{"compound": "the reaction Al(CH3)2(Cp)* → Al(CH3)(Cp)* + CH3* on Al-terminated γ-TiAl(110)", "method": "rev-vdW-DF2", "remark": "the saddle has no imaginary mode on a rigid slab", "breaking Al-C bond distance at the TS [Å]": 2.35, "Bader charge on the adsorbate in the transition state (net) [e]": -1.02, "ZPVE correction to the forward barrier height [eV]": -0.01}
{"compound": "the reaction Al(C2H5)2* → Al(C2H5)* + C2H5* on Al/Ir-terminated IrAl(110)", "method": "rev-vdW-DF2", "breaking Al-C bond distance at the TS [Å]": 2.81, "ν‡ (magnitude of the imaginary frequency, fixed slab) [cm^-1]": 41, "Bader charge on the adsorbate in the transition state (net) [e]": 0.91, "ZPVE correction to the forward barrier height [eV]": -0.02}
{"compound": "reaction AlH2(Cp)* → AlH2* + (Cp)* on Al/Rh-terminated RhAl(110)", "method": "rev-vdW-DF2", "breaking Al-C bond distance at the TS [Å]": 2.58, "ν‡ (magnitude of the imaginary frequency, fixed slab) [cm^-1]": 129, "Bader charge on the adsorbate in the transition state (net) [e]": 0.37, "ZPVE correction to the forward barrier height [eV]": -0.02}
{"compound": "elementary step Al(CH3)F2* + * → AlF2* + CH3* on Al-terminated Al3Ti(110)", "method": "rev-vdW-DF2", "breaking Al-C bond distance at the TS [Å]": 2.62, "ν‡ (magnitude of the imaginary frequency, fixed slab) [cm^-1]": 37, "Bader charge on the adsorbate in the transition state (net) [e]": -1.30, "ZPVE correction to the forward barrier height [eV]": -0.01}
{"compound": "reaction Al(CH3)* → Al* + CH3* on Al-terminated θ-CuAl2(001)", "method": "rev-vdW-DF2", "breaking Al-C bond distance at the TS [Å]": 2.38, "ν‡ (magnitude of the imaginary frequency, fixed slab) [cm^-1]": 45, "Bader charge on the adsorbate in the transition state (net) [e]": -0.35, "ZPVE correction to the forward barrier height [eV]": -0.03}
{"compound": "the reaction Al(CH3)(Cp)* → Al(CH3)* + (Cp)* on Al/Sc-terminated Al3Sc(111)", "method": "rev-vdW-DF2", "breaking Al-C bond distance at the TS [Å]": 2.33, "ν‡ (magnitude of the imaginary frequency, fixed slab) [cm^-1]": 41, "Bader charge on the adsorbate in the transition state (net) [e]": -0.35, "ZPVE correction to the forward barrier height [eV]": 0.00}
{"compound": "the reaction Al(CH2CHCH2)(CH3)* → Al(CH3)* + CH2CHCH2* on Al/Co-terminated CoAl(110)", "method": "rev-vdW-DF2", "breaking Al-C bond distance at the TS [Å]": 3.43, "ν‡ (magnitude of the imaginary frequency, fixed slab) [cm^-1]": 47, "Bader charge on the adsorbate in the transition state (net) [e]": 0.42, "ZPVE correction to the forward barrier height [eV]": -0.03}
{"compound": "Al(C2H5)3Br* + TaBr4* -> Al(C2H5)2Br* + Ta(C2H5)Br4* on Al-terminated Al3Ta (110)", "method": "rev-vdW-DF2", "remark": "the barrier may be too low, as DFT didn't follow the whole path", "breaking Al-C bond distance at the TS [Å]": 2.64, "length of the forming C-Ta bond in the transition state [Å]": 2.79, "ν‡ (magnitude of the imaginary frequency, fixed slab) [cm^-1]": 64, "Bader charge on the adsorbate in the transition state (net) [e]": -2.56, "ZPVE correction to the forward barrier height [eV]": 0.01}
{"compound": "Al(CH3CH(CH2)CH3)* + H* → Al* + CH3CH(CH3)CH3* on Al/Ni-terminated NiAl(110)", "method": "rev-vdW-DF2", "breaking Al-C bond distance at the TS [Å]": 2.25, "length of the forming C-H bond in the transition state [Å]": 1.45, "ν‡ (magnitude of the imaginary frequency, fixed slab) [cm^-1]": 1236, "Bader charge on the adsorbate in the transition state (net) [e]": 0.60, "ZPVE correction to the forward barrier height [eV]": -0.04}
{"compound": "the reaction Al(CH3)3* → Al(CH3)2* + CH3* on Al-terminated RuAl(100) precovered with 2.8 CH3 per nm²", "system": "1.07 nm² cell", "method": "rev-vdW-DF2", "breaking Al-C bond distance at the TS [Å]": 3.79, "ν‡ (magnitude of the imaginary frequency, fixed slab) [cm^-1]": 187, "Bader charge on the adsorbate in the transition state (net) [e]": -0.37, "ZPVE correction to the forward barrier height [eV]": -0.05}